[PET-OMat-S (machine-learned potential)] Mg3Cd3S4Se2 (P3m1), -1.5% biaxial strain in the (0001) plane: elastic strain energy = 3.077 meV per atom, avg. in-plane stress (+ = tension) = -1.291 GPa
[DFT (LDA)] tetragonal Ga₂AuRh₄Fe (#123), +1.5% biaxial strain in the (001) plane: elastic strain energy = 1.874 meV per atom, avg. in-plane stress (+ = tension) = 1.260 GPa
[BKS (force field)] orthorhombic tridymite (silica) (#20), +1.8% shear strain between [001] and [100]: elastic strain energy = 0.418 meV per atom, shear stress = 0.500 GPa
[r²SCAN+D3(BJ)] rhombohedral KNbO3 (R3m), -3% biaxial strain in the (11-20) plane: elastic strain energy = 22.02 meV per atom, avg. in-plane stress (+ = tension) = -10.27 GPa
[PET-OMAD-S+D3(BJ) (machine-learned potential)] K2Fe2AlGaH12 (C2), +3% biaxial strain in the (001) plane, other dimensions held: elastic strain energy = 5.561 meV per atom, avg. in-plane stress (+ = tension) = 2.827 GPa
[DFT (r2SCAN)] Sn5Pb4Si3 (P3m1), +3% biaxial strain in the (11-20) plane, other dimensions held (remark: doubtful): elastic strain energy = 17.87 meV per atom
[CHGNet 0.3.0 (machine-learned potential)] WC-type niobium nitride, +4.5% shear strain between [0001] and [11-20]: elastic strain energy = 4.706 meV per atom, shear stress = 2.993 GPa
[PET-MAD-S 1.6 (machine-learned potential)] orthorhombic PtCoFe₂La₂B₄ (#21), +1.5% uniaxial strain along [001], other dimensions held: elastic strain energy = 2.338 meV per atom, tension-positive uniaxial stress = 3.531 GPa
[PET-MAD-S 1.6 (machine-learned potential)] K3AsP2 (C2/c), +0.8% uniaxial strain along [100]: elastic strain energy = 0.092 meV per atom, tension-positive uniaxial stress = 0.113 GPa
[DFT (r2SCAN)] Ge3Si (P21/m), -2% biaxial strain in the (001) plane: elastic strain energy = 11.30 meV per atom, avg. in-plane stress (+ = tension) = -4.071 GPa
[DFT (r2SCAN)] stannite Cu2CdSiTe4 (I-42m), -3% biaxial strain in the (100) plane: elastic strain energy = 11.16 meV per atom, avg. in-plane stress (+ = tension) = -2.371 GPa
[DFT-PBEsol] Sn7Se5Te2 (R-3m), +1.12% shear strain between [0001] and [1-100]: elastic strain energy = 0.541 meV per atom, shear stress = 0.556 GPa
[DFT (r2SCAN)] tetragonal InAu₂Zr₃ (#123), -1% uniaxial strain along [001] (remark: doubtful): elastic strain energy = 0.384 meV per atom
[DFT (r2SCAN)] orthorhombic Cu₃BaO₄ (#65), -2.25% uniaxial strain along [100] (remark: doubtful: the cells may be in different spin or electronic states, so their differences needn't come from the stated change): elastic strain energy = 8.002 meV per atom, tension-positive uniaxial stress = -5.394 GPa
[r²SCAN+D3(BJ)] trigonal ordered Ga₀.₆₂₅Al₀.₃₇₅Se₀.₆₂₅S₀.₃₇₅ (#156), -0.75% uniaxial strain along [1-100]: elastic strain energy = 0.444 meV per atom, tension-positive uniaxial stress = -0.763 GPa
[SevenNet-l3i5+D3(BJ) (machine-learned potential)] trigonal Zn₂MgO₃ (#156), +2.4% uniaxial strain along [11-20]: elastic strain energy = 2.288 meV per atom, tension-positive uniaxial stress = 2.527 GPa